Calculated properties

beta-B4CoO7, antiferromagnetic order between adjacent (001) planes; r2SCANh; calculated smallest valence-to-conduction band gap at the same k-point 3.962 eV; largest local spin magnetic moment μ_spin 2.746 μB
monoclinic CaO8P2Pb (C2/c, monoclinic); PBEsol; atomic volume 13 Å³ per atom